Calculated properties

TiN(111) + 1 ML O (next-layer N sites) + 1/3 ML H (on O), H2 adsorbed on a full inhibitor layer of trimethoxy(propyl)silane (bound by Si(nPr)(OMe)3 + H* → SiC5H13O2* + CH4O; 1.8 per nm²), 1.62 nm² surface unit cell, gas-phase pressure of 10 Pa; transition-state theory on optB88-vdW//r2SCAN+rVV10 (remark: r2SCAN+rVV10 missed its lab check on layers' densities and losses); log10 of the equilibrium fractional coverage by the intact molecule, ignoring reactions (250 °C) -7.2
a-HfO2 (6.7 OH/nm²), MoCl5 adsorbed on a full inhibitor layer of bis(dimethylamino)dimethylsilane (bound by SiMe2(NMe2)2 + H* → SiC4H12N* + C2H7N; 1.7 per nm²), less one molecule per cell,, 1.19 nm² surface unit cell; HSE06-D3(BJ)//r2SCAN+rVV10 (remark: not checked against measurements; its electronic state is in doubt; one patch of a glass that a learned potential made); molecular adsorption energy (negative if bound) -1.11 eV
a-SiO2 (4.1 OH/nm²), reaction C4H7O2* + H2O → nPrCOOH + OH* at a full inhibitor layer of butanoic acid (bound by nPrCOOH + OH* → C4H7O2* + H2O; 3.4 per nm²), 1.45 nm² surface unit cell, gas-phase pressure of 10 Pa; transition-state theory on HSE06-D3(BJ)//r2SCAN+rVV10 (remark: r2SCAN+rVV10 missed its lab check on layers' densities and losses; a higher saddle may lie on the way; one patch of a glass that a learned potential made; the slab has a lower form); Arrhenius activation energy of the reaction from the adsorbed state (250 °C) 0.95 eV; log10 of the rate constant of the reaction from the adsorbed state in s⁻¹ (250 °C) 2.9; log10 of the reverse rate constant in s⁻¹ (250 °C) 1.1; log10 of the reaction probability per collision (250 °C) -9.9
bare (110) face of tungsten, reaction Hf(NMe2)4 → C8H23HfN4* + H* (by C-H scission; Hf(NMe2)4 = tetrakis(dimethylamido)hafnium) at a full inhibitor layer of butylsilane (bound by SiH3(nBu) → SiC4H11* + ½ H2; 4.7 per nm²), 1.48 nm² surface unit cell; r2SCAN+rVV10; Bader charge of the reacting W atom at the transition state 0.30 e; Bader charge of the reacting C atom at the transition state 0.60 e; Bader charge of the reacting H atom at the transition state -0.33 e
bare Cu(111), reaction RuO4 → RuO4* (between the inhibitors) at a full inhibitor layer of butyltrihydroxysilane (bound by Si(nBu)(OH)3 → SiC4H11O3* + ½ H2; 5.4 per nm²), less one molecule per cell,, 1.48 nm² cell; r2SCAN+rVV10 (remark: not checked against measurements; the inhibitors move aside, over an unknown barrier; the reference layer relaxed to a lower form; the top may be a constrained point on the way into the layer); transition-state energy (relative to the separated reactants) -0.63 eV; activation barrier (from the adsorbed state) 0.17 eV